First-principles data

With HSE06 on r²SCAN+rVV10 geometries, we obtain for a 3-layer stack of GaSe in AbbA CaaC AccA stacking (sites lettered from the bottom, anions in capitals) (remark: not checked against measurements) a layer 2 contribution to the CBM (layers counted from the bottom) of 41 % and a layer 3 contribution to the CBM (layers counted from the bottom) of 30 %.
Calculations on the reaction Sn (adatom) + Sb (top layer) → Sn (top layer) + Sb (adatom) (an adatom's exchange into the top layer) on clean 2×1 Si(001) with all top-layer sites occupied by antimony (2.36 nm² surface cell) with HSE06-D3(BJ)//r²SCAN+rVV10 (remark: not checked against measurements; a spin crossing wasn't calculated; the path was followed in a higher electronic state) yield an activation barrier of 1.20 eV and a reverse activation energy of 0.43 eV.
With ωB97X-D3(BJ), we obtain for the complex between the products Al(CH$_3$)$_2$(NH$_2$) and Si(CH$_3$)(NH$_2$)$_3$ of the gas-phase reaction of Al(CH$_3$)$_3$ with Si(NH$_2$)$_4$ (singlet; second reactant: a molecular model of an amino group; surface modeled: silicon nitride) a Si–C distance (bond formed in the reaction) of 1.86 Å and a Mayer bond index of the Si-C bond that the reaction creates of 1.17.
Calculations on the reaction SiCl3CH3* → CH3* + SiCl3* on Ni/Si-terminated NiSi(111) with r²SCAN+rVV10//rev-vdW-DF2 (remark: the same calculation in rev-vdW-DF2 missed its lab check; only an estimate, as no saddle converged) yield an activation barrier relative to the adsorbed reactant of 1.13 eV and a transition-state energy referenced to the vapour-phase reactant of 0.66 eV.
Calculations on an O atom (of a hydroxyl; neighbours Ga at 1.87 Å (which has 4 O), In at 2.21 Å (5 O); H at 0.978 Å; 0.98 Å from the defect) at interstitial H (charge -1; as a hydroxyl; nearest metals Ga at 2.5 Å, In at 2.7 Å, Ga at 3.2 Å, In at 3.2 Å and Ga at 3.5 Å) in non-crystalline In–Ga–Zn oxide with [In]:[Ga]:[Zn] = 2:2:1 with r²SCAN ΔSCF (remark: a learned potential made the glass; it may ionize in a larger cell; metals trap two of the electrons, and in HSE06 such forms are almost never as stable as charge +1; includes a lasting rearrangement of the glass; without the cell's charged background, about 0.2 eV higher per unit of positive charge) yield an O 1s chemical shift in binding energy, referenced to the average of all O sites in the defect-free film of 1.57 eV.
With RPBE, we obtain for Al/W(110) surface alloy with 0.25 ML Al in the top layer (remark: the added element's arrangement is assumed) an electron work function of 4.6 eV.
With PBEsol ΔSCF on r²SCAN+rVV10 geometries, we obtain for a C atom (in CH3; bonded to 3 H, and to Al of the surface) of reacted InMe3 (split into C2H6In (on Al) and CH3 (on Al)) on uncovered (111) face of aluminum (θ = 0.91 nm⁻²) (remark: not checked against measurements; other products may be lower) an E$_B$(C 1s) + Φ(adsorbate-free surface) − E$_B$(C 1s, C bonded to 3 H and In in gas-phase InMe3) of -2.14 eV.
Calculations on a Zn atom (bonded to 4 O at 1.91 to 2.13 Å) in amorphous In-Zn-O with In:Zn = 1:5 (non-defective cell, melt-quench realization 1) with r²SCAN (remark: such values missed their lab check; a learned potential made the glass) yield an electric quadrupole interaction constant C_Q(⁶⁷Zn) of 27.9 MHz and an asymmetry parameter η of the electric field gradient tensor of 0.18.
Calculations on Ta at the Σ5 (001) twist grain boundary in bcc Mo (1 solute atom per 0.99 nm²) with r²SCAN (remark: not checked against measurements) yield a FS segregation energy with the solute in its most stable site on either fracture surface, substitutional site in bulk Mo as zero (negative = bound) of 0.11 eV.
With r²SCAN+rVV10, we obtain for an unsupported (101) nanosheet comprising 8 cationic layers of orthorhombic Pca21-HfO$_2$ ([001] polar axis, oxygen replaced with nitrogen on the positive face and with fluorine on the negative, 1 per face per 36 Å² cell) (remark: not checked against measurements) a cation Bader charge averaged over cation layer 1 (layer 1 at the positive polar face) of 2.52 e, a cation Bader charge averaged over cation layer 2 (layer 1 at the positive polar face) of 2.60 e, a cation Bader charge averaged over cation layer 3 (layer 1 at the positive polar face) of 2.64 e, a cation Bader charge averaged over cation layer 4 (layer 1 at the positive polar face) of 2.66 e, a cation Bader charge averaged over cation layer 5 (layer 1 at the positive polar face) of 2.66 e and a cation Bader charge averaged over cation layer 6 (layer 1 at the positive polar face) of 2.66 e.
With r²SCAN, we obtain for interstitial Ge diffusion in CTa [Fm$\bar{3}$m] a net Bader charge of the Ge atom in the transition state of 0.69 e, a local magnetic moment on Ge in the transition state of 0.0 μ_B, a relaxation volume at the saddle point of 23.9 Å³, a nearest germanium-carbon distance at the transition state of 1.83 Å and a nearest germanium-tantalum distance at the transition state of 2.21 Å.
Calculations on HBr adsorbed on bare α-quartz SiO2(0001), closed by siloxane bridges (coverage 0.70 per nm², intact) with r²SCAN+rVV10 yield a minimum nonbonded H(ads)···O(surf) distance of 2.35 Å and a largest change in bromine-hydrogen bond length on adsorption of 0.004 Å.
With LAK on r²SCAN geometries, we obtain for a Ga atom (bonded to 5 O; to 4 O without the defect; 3.73 Å from the defect) at an O vacancy (charge 0; the missing O was bonded to 3 In and 1 Ga; nearest metals Ga at 1.5 Å, In at 1.8 Å, In at 2.4 Å, In at 3.3 Å and Ga at 3.3 Å) in amorphous In-Ga-O with In:Ga = 3:1 (remark: such values missed their lab check; a learned potential made the glass) a ⁷¹Ga quadrupolar coupling constant C_Q of -21.6 MHz.
With r²SCAN+rVV10//rev-vdW-DF2, we obtain for cyclo[C(CH2)CHCHCHCH] adsorbed on Sc/Si-terminated ScSi(010) (axes c < a < b) (remark: the same calculation in rev-vdW-DF2 missed its lab check) a ΔE$_{ads}$ (negative for stable adsorption) of -3.35 eV and an energy of formation from CH$_4$(g) and H$_2$(g) of 5.48 eV.
Calculations on a freestanding 3.07-nm-thick (111)-oriented thin film of Al$_3$Sc [Pm$\bar{3}$m] (13 atomic layers thick, top surface covered by an ordered nitrogen overlayer at 3.5 atoms nm⁻²) with PBEsol on rescaled r²SCAN geometries (remark: this method missed its lab check on elements' work functions) yield a mean work function φ (upper and lower surfaces) of 4.53 eV.
With r²SCAN on HSE06 geometries, we obtain for a pair made of a Cu atom occupying a Zn lattice site and a N atom occupying an O lattice site ($\mathrm{Cu_{Zn}}$–$\mathrm{N_{O}}$) in OZn (charge 0, spin 1, about C1 symmetry, nucleus: O with 4 Zn at 1.98 to 1.99 Å, 3.75 Å from the atom with the most spin) (remark: in a test radical the isotropic part was over 25% off the all-electron value) an a$_{iso}$(¹⁷O) of -3.13 MHz and a ¹⁷O anisotropic hfi parameter (A∥ − a)/2 of -2.39 MHz.